r²SCAN+rVV10 predicts that a free-standing (111) film of 5 cation layers cut from cubic (Fm-3m) ZrO2 (at -1.5% biaxial strain, bare, held to its symmetry) (remark: not checked against measurements; keeps its phase only while its symmetry is held; the k-mesh can miss a band edge) has an electron affinity (from the bulk band edge, mean of both faces) of 3.41 eV.